Simulation summary

InGaZnO4 in the amorphous phase, O atom (bonded to 3 In and 1 Zn; 2.73 Å from the defect) at an O vacancy holding one H (charge +1; as H on metal; the missing O was bonded to 3 In; nearest metals In at 2.0 Å, In at 2.1 Å, In at 2.3 Å, Zn at 3.1 Å and In at 3.1 Å) / r2SCAN (remark: not checked against measurements; a learned potential made the glass; without the cell's charged background, about 0.2 eV higher per unit of positive charge; with the core hole its sign may differ) / ΔE_B(O 1s, initial state) with respect to the pristine-film O average 0.16 eV / initial-state O 1s core-level shift (CLS) from the same atom's binding energy in the pristine structure 0.05 eV
HfCp(NMe2)3 adsorbed on hydroxylated monoclinic ZrO2(-111), with 4.5 bridging OH per nm², molecularly adsorbed at 0.75 per nm² / r²SCAN+rVV10 (remark: at best metastable, as a reacted form is lower in r2SCAN+rVV10) / net charge of the adsorbed species by Bader partitioning 0.06 e / vacuum level shift ΔE_vac due to adsorption -0.08 eV
monoclinic (P21/c) HfO2 with Ba on 3.12% of the cation sites and compensating vacancies on 1.56% of the O sites, clamped to the polar phase's (001) plane at -1% biaxial strain, in its own lowest orientation, one quasi-random Hf31BaO63 cell / r2SCAN (remark: not checked against measurements) / smallest pseudocubic lattice constant 4.983 Å / length of the middle pseudocubic axis 5.216 Å / maximum pseudocubic lattice parameter 5.327 Å
rhombohedral bismuth(III) telluride (R-3m, No. 166), substitutional C on the Te site, using pure-element chemical potentials, for the 6c site with 3 Bi and 2 Te contacts averaging 3.36 Å / r²SCAN+rVV10 with HSE06 band edges (remark: not checked against measurements) / formation energy for E_F in the middle of the band gap 5.08 eV / lowest-formation-energy charge state at midgap -1 e
gas-phase reaction La(NMe2)3 + NH3 → La(NH2)(NMe2)2 + HNMe2 / PBE0-D3(BJ) (remark: not checked against measurements; the saddle lies below the separated products; the reactants first form a complex; the barrier from the reactants' complex may be much higher) / enthalpy of activation at 298 K (one step, relative to separated reactants) -41.9 kJ mol⁻¹ / entropy of activation at 298 K and 1 bar (elementary step, from separated reactants) -142 J/(mol K)
pair of neutral Al and Ar atoms in vacuum, ΔE = E_pair − ΣE_atom, lowest electronic state identified / scalar-relativistic PBE0 (remark: not checked against measurements) / potential energy of interaction with the atoms 1.5 Å apart 10.98 eV / potential energy of interaction with the atoms 1.6 Å apart 7.562 eV / potential energy of interaction with the atoms 1.8 Å apart 3.735 eV / potential energy of interaction with the atoms 2 Å apart 1.941 eV / potential energy of interaction with the atoms 2.2 Å apart 1.039 eV / potential energy of interaction with the atoms 2.4 Å apart 0.557 eV
gaseous SnMe2(NH2)⁻, singlet, anion of: amidodimethyltin / ωB97X-D3(BJ) / zero-point energy 2.565 eV
the gas-phase dissociative electron attachment e⁻ + TiFCl3 → TiCl3⁻ + F / B2GP-PLYP-D3(BJ)//ωB97X-D3(BJ) (remark: not checked against measurements) / thermochemical threshold at 0 K 3.54 eV
amorphous SiBCN with 8% H (modelled as Si28B24N54C8H10), one CO molecule, at one cell's bottleneck, in a ring of 3 Si, 4 B, 1 C and 6 N atoms, centred 1.56 Å from the nearest atom of the undisturbed glass, closest contact O to H 1.86 Å, at the transition state / r²SCAN+rVV10 (remark: the glass is a bond-switching model; for the intact gas, which may also react with the glass) / rigid-host harmonic ω_max of the guest 2090 cm⁻¹ / harmonic vibrational frequency of the guest's 2nd highest mode with the glass atoms frozen 400 cm⁻¹ / harmonic wavenumber ν̃ of the 3rd highest guest mode in a rigid glass matrix 310 cm⁻¹ / 4th highest harmonic vibrational wavenumber of the guest in the rigid glass 240 cm⁻¹ / 5th highest harmonic vibrational wavenumber of the guest in the rigid glass 200 cm⁻¹
3C-carborundum (F-43m, No. 216), silicon–carbon divacancy, 3C polytype, charge -1, spin 1/2, about Cs symmetry, nucleus: Si with 4 C at 1.83 to 1.91 Å, 1.83 Å from the atom with the most spin / HSE06 (remark: the isotropic part lacks core polarization) / isotropic ²⁹Si hyperfine parameter A_iso 29.6 MHz / b(²⁹Si) (A∥ = a + 2b) 0.64 MHz
hydroxylated wurtzite ZnO(0001) surface with 5.6 OH per nm² in bridge sites, Zn atom (in HOZn; bonded to O, and to 2 O of the surface) of the adsorbed product of the step O-ZnEt* + H2O → O-Zn(OH)* + C2H6 (earlier: ZnEt2 binds at O-H and loses Et as C2H6), surface coverage 0.92 nm⁻² / r²SCAN ΔSCF on r²SCAN+rVV10 geometries (remark: its lab check passed, but had no case like this; the slab has an unscreened polarization field; the slab's own field lowers the top's lines by roughly 0.2 eV against the substrate's; the product may have lower forms) / Zn 2p3/2 core-level shift with respect to the substrate line 0.98 eV / initial-state part of BE(Zn 2p3/2) − BE(substrate Zn 2p3/2) 0.87 eV
gallium zinc oxide (amorphous, 2 Ga per 1 Zn), Ga atom (neighbours O at 1.86, 1.89 and 1.91 Å; nearest metal Zn at 2.80 Å; 2.72 Å from the defect) with the most spin in its sphere at an O vacancy holding one H (charge 0; as H on metal; the missing O was bonded to 2 Ga and 1 Zn; nearest metals Zn at 1.9 Å, Ga at 2.0 Å, Ga at 2.5 Å, Ga at 2.7 Å and Ga at 3.2 Å) / r2SCAN (remark: a learned potential made the glass; this form is never the stable one in HSE06) / site-projected s spin magnetisation (PAW sphere) 0.163 electrons / p-projected spin density integrated over the atomic PAW sphere 0.111 electrons / d component of the site-projected spin magnetisation (PAW sphere) 0.007 electrons
pair of neutral Li and Mn atoms in vacuum, lowest electronic state found, head-on collision, vs. center-of-mass energy / scalar-relativistic CCSD(T) (remark: not checked against measurements; less sure, as one determinant describes the pair poorly) / closest-approach distance at 3 eV 1.595 Å
the reaction MoI* → Mo* + I* on Mo(321) / r²SCAN+rVV10//rev-vdW-DF2 (remark: this method puts whole depositions too far uphill) / energy change of the surface reaction, each species adsorbed on its own 0.10 eV
subsurface F_i beneath Al/Ir-terminated IrAl(110), F coverage of 2.0 atoms/nm², most favorable site at most 2.15 Å beneath the surface / r²SCAN+rVV10 on rescaled rev-vdW-DF2 geometries (remark: the same calculation in rev-vdW-DF2 missed its lab check on pure metals; a whole plane shifted sideways, so it may depend on the slab's size; reference state: has an imaginary mode, so a lower structure may lie near) / energy relative to the adsorbed state F* 4.86 eV
gaseous Si(OH)2(OEt)2⁺, doublet, cation of: diethoxydihydroxysilane / ωB97X-D3(BJ) / min. Si-O distance (centre to ligand) 1.588 Å / longest Si–O distance from the central atom to a ligand 1.776 Å / smallest oxygen–silicon–oxygen angle 99 deg / ∠(O–Si–O)_max 119 deg
first reaction intermediate formed when the HF2⁻ ion cleaves the Si-O bond of SiF3-OSi(OH)3 (a model cluster for SiO2) in aqueous solution, 3 further explicit waters, etchant at 1 mol/L, associative path; at this point: adduct / ωB97M-V/SMD//B3LYP-D4 / WBI(Si–O_leaving) 0.69 / IAO partial charge of the central Si 2.06 e / partial charge on the leaving oxygen from intrinsic atomic orbital analysis -1.03 e
amorphous HfO2 surface bearing 6.7 OH groups per nm², reaction [C4H9S]* + Hf(OtBu)4 → OtBu* + [C4H9S]Hf(OtBu)3 (Hf(OtBu)4 = tetrakis(tert-butoxo)hafnium) at a full inhibitor layer of butanethiol (bound by BuSH + OH* → C4H9S* + H2O; 3.3 per nm²), lateral cell area: 1.19 nm² / r²SCAN+rVV10 (remark: not checked against measurements; crowded by its periodic images; from a constrained structure, not a true saddle; one patch of a glass that a learned potential made) / reaction barrier from the adsorbed state 1.85 eV
C-for-Si substitution at the (114)[1-10] symmetric tilt grain boundary in WSi2 with the C11b structure, solute concentration at the boundary of 1 atom/0.82 nm² / PBEsol (remark: not checked against measurements) / ΔW_sep per solute atom (Rice-Wang), solute at the most stable site of either fracture surface, negative for embrittlement -0.62 eV
hydrogenated amorphous carbon (a-C:H, 36 at.% H, C96H54 cell), one NO molecule, at the bottleneck of one simulation cell, centered 1.56 Å from the nearest atom of the unperturbed glass, shortest guest–host contact N···H 1.91 Å / transition-state theory on r²SCAN+rVV10 (remark: not checked against measurements; the glass is a bond-switching model; the search can miss sites where the gas takes an electron or reacts; the gas reacts beyond the saddle; uncertain by an order of magnitude or more; a real film may be far more permeable) / common logarithm of that cell's permeation coefficient in mol/(m s Pa) for a dilute gas at 200 °C -29.0 / common logarithm of that cell's permeation coefficient in mol/(m s Pa) for a dilute gas at 400 °C -24.9
amorphous SiO2 with 4.1 OH per nm², reaction [C2H3O2]* + MoO2Cl2 → Cl* + [C2H3O2]MoO2Cl at a full inhibitor layer of acetic acid (bound by AcOH + OH* → C2H3O2* + H2O; 3.4 per nm²), 1.45 nm² cell / rev-vdW-DF2//r²SCAN+rVV10 (remark: not checked against measurements; a higher saddle may lie on the way; an unconfirmed saddle; one patch of a glass that a learned potential made; the slab has a lower form) / transition-state energy referenced to the reactants at infinite separation 0.87 eV / reaction barrier from the adsorbed state 1.48 eV
amorphous Ga-Zn oxide (Ga:Zn = 1:5), O atom (bonded to 4 Zn; 3.17 Å from the defect) at an O vacancy (charge 0; the missing O was bonded to 1 Ga and 2 Zn; nearest metals Ga at 1.6 Å, Zn at 1.7 Å, Zn at 2.4 Å, Zn at 2.8 Å and Zn at 2.8 Å) / r2SCAN (remark: such values missed their lab check; a learned potential made the glass) / ¹⁷O quadrupolar coupling constant C_Q -2.54 MHz / asymmetry parameter of the nuclear quadrupole interaction 0.56
amorphous In-Ga-Zn oxide (In:Ga:Zn = 2:2:1), In atom (bonded to 5 O at 2.10 to 2.15 Å), defect-free, quenched sample 4 / r2SCAN (remark: such values missed their lab check, which had only other elements; a learned potential made the glass) / QCC C_Q for In-115 235 MHz / asymmetry parameter of the nuclear quadrupole interaction 0.61
Ti(HCl)NCl3 adsorbed on the N/Ti termination of TiN(100) / optB88-vdW//rev-vdW-DF2 (remark: the same calculation in rev-vdW-DF2 missed its lab check; some starts fell apart, so it may be short-lived) / energy of formation from Ti(s), HCl(g), NH3(g) and H2(g) -7.48 eV